Calculated properties

Within PBEsol ΔSCF on r2SCAN+rVV10 geometries, a surface Ge atom (bonded to 3 Ge, and to N of the adsorbate; 0.5 Å below the adsorbate-free surface's top heavy atom; one of 2 alike) beside the adsorbed product of the step Hf(NMe2)4 → Hf(NMe2)3* + NMe2* on bare Ge(100), with buckled dimers (p(2×2)) (coverage 0.78 per nm²) (remark: its lab check passed, but had no case like this; a 3p hole stands in for the 3d one; the product may have lower forms) is found to have a core-level Ge 3d5/2 binding energy (from the vacuum level of the adsorbate-free surface, calibrated to one measured line) of 33.88 eV and a core-level Ge 3d5/2 binding-energy shift (relative to the substrate's own line) of 0.06 eV.